Q: What does PBEsol give for a neutral N interstitial in TiCuAl4 [I-4m2] (24-atom cell, from the pure elements) (remark: doubtful: it includes the strain energy of another functional's geometry)?
A: The formation energy is -0.65 eV.

Task: estimate the MACE-MPA-0 (machine-learned potential) result for a neutral vanadium vacancy defect (Va_V) in MoVS4 (molybdenum vanadium sulfide) [P-3m1] (48-atom simulation cell, with respect to the elemental phases) (remark: doubtful: it includes the strain energy of another functional's geometry).
Answer: formation energy 4.72 eV

Q: What does PBEsol give for a neutral Ga vacancy (site 1 of 2) in Ag3Li3Ga2 [P-6m2] (24-atom cell, from the pure elements)?
A: The formation energy is 0.81 eV.

Task: estimate the MS2 result for a neutral Fe vacancy defect (Vac_Fe) in FeTeSe [Pmn2_1] (24-atom simulation cell, with respect to the elemental phases) (remark: doubtful: it includes the strain energy of another functional's geometry).
Answer: formation energy 2.10 eV

Q: What does PBE give for a neutral H interstitial (H_i) in intermetallic TaCu [R-3m] (32-atom host supercell, Cu-rich regime)?
A: The formation energy is -0.16 eV.

Task: estimate the PBE result for a neutral N self-interstitial (N_i) in rocksalt HfN [Fm-3m] (32-atom host supercell, Hf-rich regime) (remark: doubtful: it includes the strain energy of another functional's geometry).
Answer: formation energy 6.91 eV

Task: estimate the PBEsol result for a neutral Si vacancy defect (Vac_Si) (site 1 of 2) in Na2Si2Se5 [Cmcm] (36-atom simulation cell, with respect to the elemental phases).
Answer: formation energy 2.93 eV

Q: What does MACE-MPA-0+D3(BJ) (machine-learned potential) give for a neutral In vacancy defect (Vac_In) in corundum-type In2O3 [R-3c] (30-atom host supercell, O-rich regime)?
A: The formation energy is 3.75 eV.